formula  symmetry  method  remark  incompressibility [GPa]
Hf3Ge3N8  R-3m  PBEsol  -  213
CoCu4Sn  F-43m  PET-OMat-S (machine-learned potential)  not the ground state  117
Zr4RuPd  P4/mmm  SevenNet-l3i5 (machine-learned potential)  doubtful: it relaxed to a cell whose proportions differ from the given one's by over 8%  104
hexagonal Nb3W2C5  P-6m2, No. 187  PBEsol  -  330
trigonal Pt2SrBaAs2  P-3m1, No. 164  HSE06  -  77
hexagonal GaV4C2As  P-6m2, No. 187  PBEsol  -  201
tetragonal ZnCdMg2Se4  P-42m, No. 111  PBEsol  -  53
rhombohedral In2YNaCl6  R3, No. 146  PET-MAD-S 1.6 (machine-learned potential)  -  17
Mg2AsP7  P1  PBEsol  -  60
triclinic Al2SeSCl2  P-1, No. 2  rVV10  -  20
tetragonal GaCoMnW  I4/mmm, No. 139  MACE-MPA-0 (machine-learned potential)  -  156
monoclinic CdZn2CoMg2  C2/m, No. 12  PBEsol  -  85
tetragonal PdMoNb2  P4/mmm, No. 123  HSE06  -  211
cubic HfSeTe  F-43m, No. 216  PET-OMAD-S (machine-learned potential)  -  36
cubic SnRhTiLi  F-43m, No. 216  PET-OMAD-S (machine-learned potential)  -  131
orthorhombic In2CdGeSb2As2  Fmm2, No. 42  SG4  -  51
VW2N3  Cm  PET-MAD-S 1.6 (machine-learned potential)  -  325
rhombohedral KFrCl2  R-3m, No. 166  PET-MAD-S 1.6+D3(BJ) (machine-learned potential)  -  15
orthorhombic Al2RuY  Cmcm, No. 63  PET-OMat-S (machine-learned potential)  -  88
monoclinic PbThRb2SeS3  Pm, No. 6  HSE06  -  36
triclinic TiHfWO6  P1, No. 1  PBEsol  -  34
monoclinic BiCd3ClI2  Pm, No. 6  MACE-MPA-0 (machine-learned potential)  doubtful: it relaxed to a cell whose proportions differ from the given one's by over 8%  13
cubic AlPtHfLi  F-43m, No. 216  HSE06  -  150
tetragonal SnBe2SiP4  I-4, No. 82  PBEsol  -  87